First-principles data

When EuBi2O4I (space group #123) is calculated with DFT-HSE06, the calculated E_g^dir is 2.13 eV.
We ran DFT-HSE06 on C11H15N3O3 (space group #4) and found that its calculated E_g^dir is 2.81 eV and its calculated band gap with SOC is 2.79 eV.